crystal; system; method; remark; ΔG°(25 °C) [kJ mol⁻¹]
aqueous conversion of [Cu(H2O2)(O2)(H2O)4]⁺ (octahedral, triplet, ligand bound by 1 O and 1 OH, protonated at O and coordinated O) to [Cu(H2O2)(O2)(H2O)3]⁺ (octahedral, singlet, ligand bound by 2 O and 1 OH, protonated at O and coordinated O); "balanced by liquid water; ligand, in any protonation state: peroxide"; ωB97M-V/SMD//B3LYP-D4 with no outer waters; "not checked against measurements; a ligand is largely a radical, so the oxidation state is only formal"; 69.2
aqueous conversion of [TiCl2(OH)2(H2O)2]⁻ (distorted octahedral, doublet) to [TiCl2(OH)2(H2O)]⁻ (trigonal bipyramidal, doublet); balanced by liquid water; r2SCAN-D4/SMD//B3LYP-D4 with no outer waters; not checked against measurements; -1.6
aqueous conversion of [Ce(C2H5O7P2)(H2O)6] (dodecahedral, doublet, ligand bound by 2 phosphoryl O, protonated at alcohol O and phosphoryl O) to [Ce(C2H5O7P2)(H2O)5] (capped trigonal prismatic, doublet, ligand bound by 2 phosphoryl O, protonated at alcohol O and phosphoryl O); "balanced by liquid water; ligand, in any protonation state: 1-hydroxyethane-1,1-diphosphonate"; LC-ωPBE-D3(BJ)/SMD//B3LYP-D4 with no outer waters; not checked against measurements; -3.4
aqueous conversion of [Cu(C6H15NO3)(H2O)]²⁺ (trigonal bipyramidal, doublet, ligand bound by 3 alcohol OH and 1 amine N, protonated at coordinated alcohol O ×3) to [Cu(C6H15NO3)(H2O)3]²⁺ (octahedral, doublet, ligand bound by 2 alcohol OH and 1 amine N, protonated at alcohol O and coordinated alcohol O ×2); "balanced by liquid water; ligand, in any protonation state: triethanolamine"; ωB97M-V/SMD//B3LYP-D4 with 12 explicit outer waters and a learned potential's vibrations; "not checked against measurements; unsure by about 10 kJ/mol"; 8.0
aqueous conversion of [V(C5H7O2)(H2O)4]²⁺ (octahedral, triplet, ligand bound by 2 carbonyl O) to [V(C5H7O2)(H2O)5]²⁺ (capped octahedral, triplet, ligand bound by 2 carbonyl O); "balanced by liquid water; ligand, in any protonation state: acetylacetonate"; LC-ωPBE-D3(BJ)/SMD//B3LYP-D4 with no outer waters; not checked against measurements; 40.5
aqueous conversion of [Rh(C2H7NO)(H2O)4]³⁺ (octahedral, singlet, ligand bound by 1 alcohol OH and 1 amine N, protonated at coordinated alcohol O) to [Rh(C2H7NO)(H2O)5]³⁺ (octahedral, singlet, ligand bound by 1 amine N, protonated at alcohol O); "balanced by liquid water; ligand, in any protonation state: ethanolamine"; r2SCAN-D4/SMD//B3LYP-D4 with no outer waters; "not checked against measurements; a structure keeps a stray imaginary mode"; 10.5
the aqueous conversion of [Ta(C2O4)3(H2O)2]⁻ (dodecahedral, singlet, ligand bound by 6 carboxyl O) to [Ta(C2HO4)(C2O4)2(OH)]⁻ (pentagonal bipyramidal, singlet, ligand bound by 6 carboxyl O, protonated at carboxyl O); "balanced by liquid water; ligand, in any protonation state: oxalate"; PBE0-D3(BJ)/SMD//B3LYP-D4 with no outer waters; not checked against measurements; -14.6
the aqueous conversion of [Ta(C3H4O3)(OH)4]⁻ (distorted octahedral, singlet, ligand bound by 1 alcohol O and 1 carboxyl O) to [TaO(C3H4O3)(OH)2]⁻ (square pyramidal, singlet, ligand bound by 1 alcohol O and 1 carboxyl O); "balanced by liquid water; ligand, in any protonation state: L-lactate"; PBE0-D3(BJ)/SMD//B3LYP-D4 with no outer waters; not checked against measurements; 6.2